Compound	Space group	Method	Remark	ΔEf [eV atom⁻¹]	experiment
triclinic GaKSiSeS3	P1, triclinic	AM05	doubtful: it includes the strain energy of another functional's geometry	-0.79	-
Si2Ge3	C2/m	PET-OMAD-S (machine-learned potential)	-	0.01	-
orthorhombic GaPd4	Cmmm, orthorhombic	r²SCAN	-	-0.33	-
orthorhombic Bi2SeO6	Ccce, orthorhombic	r²SCAN	-	-1.09	-
trigonal Zn2CdS3	P31m, trigonal	OFR2	doubtful: it includes the strain energy of another functional's geometry	-0.83	-
rhombohedral CoFe5Te6	R-3, rhombohedral	PET-OMat-S (machine-learned potential)	-	0.06	-
TaW2C2	Immm	OFR2	-	-0.21	-
tetragonal Pt2TaMgSr	I-4m2, tetragonal	MACE-MPA-0 (machine-learned potential)	-	-0.59	-
triclinic PtTi3S4Se2Te2	P1, triclinic	BEEF-vdW	-	-0.92	-
tetragonal ZnSrBa2	P4mm, tetragonal	r²SCAN	-	-0.08	-
tetragonal gallium nitride	P42/mnm, tetragonal	r2SCAN+D3(BJ)	doubtful: it includes the strain energy of another functional's geometry	-0.59	GaN (P63mc): formation enthalpy -160 kJ/mol
orthorhombic Co2Rb3CsO4	Amm2, orthorhombic	r2SCAN+rVV10	doubtful: it includes the strain energy of another functional's geometry	-1.32	-
monoclinic Al2InSbAs2	Cm, monoclinic	PET-OMat-S (machine-learned potential)	-	-0.29	-
trigonal In3PAsSb	P3m1, trigonal	r2SCAN+SOC	-	-0.30	-
tetragonal AlIn4P4As	I-4m2, tetragonal	r²SCAN	-	-0.44	-
rhombohedral LaCa2N2	R-3m, rhombohedral	LDA	doubtful: it includes the strain energy of another functional's geometry	-1.23	-
rhombohedral IrBaAs2	R-3m, rhombohedral	PBEsol	-	-0.71	-
cubic InCu4Re	F-43m, cubic	PET-OMat-S (machine-learned potential)	-	0.36	-
trigonal Pb2BeSSe2	P-3m1, trigonal	PBEsol	-	-0.38	-
monoclinic Au2FeMn3C2	Pm, monoclinic	r²SCAN	-	-0.06	-
Ga3N2As	P63mc	PBEsol	-	-0.19	-
tetragonal NiScMg	I4mm, tetragonal	LDA	-	-0.27	-
triclinic InSe3	P1, triclinic	rVV10	-	-0.24	-
monoclinic Zn3PbTeSeS2	Pm, monoclinic	PBEsol	-	-0.49	-